Compound	Space group	System	Functional	Result	experimental value
ZnPbS$_{2}$	R$\bar{3}$m	-	PBEsol	formation energy per atom -0.5 eV atom⁻¹	-
TaZr$_{2}$TiO$_{8}$	C2/m	-	PBEsol	average nearest-neighbor distance at the 6-coordinate Ta site 1.997 Å	-
PdSeS	P2$_{1}$/c	uniaxial [001] strain of +2%, laterally clamped	LDA	calculated energy band gap 0.0 eV	unstrained PdSeS (PdS2 type): band gap 0.65 eV
GeC	P-6m2	-	r2SCAN	V/N 11 Å³ per atom	-
InTaO$_{3}$	R32	-	PBE	bulk elastic modulus 109 GPa	-
ZnSiN$_{2}$	R3m	-	LDA	V/N 10 Å³ per atom	-
AlB$_{3}$N$_{4}$	P$\bar{6}$m2	under 4 GPa pressure	LDA	effective mass of electrons 0.46 m_0	-
Ti$_{2}$CN	P4/mmm	-	PBE	V/N 10 Å³ per atom	-